DFT results

BaBe2N2 in I4/mcm by DFT-HSE06 → calculated least direct gap 2.38 eV, calculated band gap with spin-orbit coupling 2.32 eV
SnZn<sub>16</sub>Cd<sub>8</sub>Mg<sub>7</sub>Te<sub>32</sub> in #1 by HSEsol → calculated band gap with spin-orbit coupling 1.17 eV, density 5.30 g/cm³, energy above competing phases 31 meV/atom
SnAl<sub>2</sub>ZnSb<sub>4</sub> in #82 by r2SCAN+rVV10 → formation energy -0.16 eV per atom
Zn7CoSe8 in F-43m by DFT-r2SCAN → calculated band gap 1.53 eV
Ni4Cu4Bi3Sb in Fm-3m by r2SCAN+rVV10 → density 10.46 g/cm³, cohesive energy 3.87 eV/atom, states at Fermi level 0.593 per eV per atom
Ti<sub>3</sub>Pb<sub>2</sub>O<sub>8</sub> in #55 by DFT-HSE06 → calculated band gap 4.01 eV
fcc Fe by DFT-r2SCAN → density 7.65 g/cm³, energy above competing phases 101 meV/atom, states at Fermi level 0.76 per eV per atom [observed: density = 7.65 g/cm³ (γ, fcc, high-temperature phase)]
tetragonal TlIn3Ga4N8 in P-4 by DFT-HSE06 → calculated band gap with spin-orbit coupling 1.19 eV
Zr2Ta4Ni6Al in R-3m by DFT-r2SCAN → volume 14.4 Å³ per atom
(10-10) Tl<sub>2</sub>Si<sub>4</sub>O<sub>9</sub> surface in #176 by G0W0@r2SCAN, with the vacuum from r2SCAN → ionisation energy by G0W0 at the most stable face 7.65 eV, electron affinity by G0W0 at the most stable face 1.93 eV
CsNdIr4Si4 in P4mm by DFT-r2SCAN → bulk modulus 63 GPa
ReLa<sub>2</sub>O<sub>4</sub>Cl<sub>2</sub> in #65 by DFT-HSE06 → calculated least direct gap 2.12 eV